DFT-PBEsol gives an Er3Fe2Si3(021) slab in Cmcm (nonmagnetic calculation) a surface energy per unit area of 1.65 J m-2.

In experiments on NaCl (Fm-3m), the surface energy is 0.3 J/m² (single crystal). DFT (r2SCAN) gives a NaCl(10-10) slab in P63/mmc a surface energy per unit area of 0.18 J m-2.

DFT (r2SCAN) predicts that a CoSbS(010) slab in Pbca (nonmagnetic calculation) has a surface energy per unit area of 0.89 J m-2.

r2SCAN+rVV10 gives a Hf15SiO32(101) slab in P1 a surface energy per unit area of 1.48 J m-2.